Calculated properties

InGa₄AlN₆ in P3m1, #156, -3% [0001] uniaxial strain, lateral dimensions fixed / PBEsol / electron effective mass m*: 0.19 m_e
In3GaSe3S in P3m1, -3% biaxial strain in the (0001) plane / LDA / electron effective mass m*: 0.10 m_e
Al3P2As in P3m1 / PBEsol / electron effective mass m*: 0.32 m_e
SnSiO4 in P21, +1% biaxial strain in the (010) plane / PBEsol / electron effective mass m*: 0.54 m_e